Computed values

[r²SCAN] DyRhGe (space group Pnma): ⟨ε2^inter⟩ (800–2500 nm) = 28
[r²SCAN] hexagonal intermetallic LaRh2Al9 (space group P6/mmm): ⟨ε2^inter⟩ (800–2500 nm) = 29
[r²SCAN] Rh6IrZn (space group C2/m): ⟨ε2^inter⟩ (800–2500 nm) = 126
[r²SCAN] monoclinic Pt8Si2B (space group C2/m): ⟨ε2^inter⟩ (800–2500 nm) = 38